Computed values

Calculations on SrAuP (space group P-6m2) with PET-MAD-S 1.6 (machine-learned potential) yield an elastic modulus C44 of 34.64 GPa, a Poisson's ratio νH in the Hill approximation of 0.237, a speed of sound (longitudinal, polycrystalline) of 3.977 km/s, a transverse wave speed cT in a polycrystalline solid of 2.335 km/s and a Debye temperature ΘD from the average sound velocity of 270.2 K. With DFT (r2SCAN), we obtain for NaMgVO₄ (space group Cmcm) a volume of 11.8 Å³ per atom.